Simulation summary

## gas-phase dissociative electron attachment e⁻ + AlCl2(Me-amd) → AlCl2 + Me-amd⁻, Me-amd: N,N'-dimethylacetamidinato
ωB97M-V//ωB97X-D3(BJ) results
remark: not checked against measurements
thermochemical reaction threshold ΔE(0 K): 3.69 eV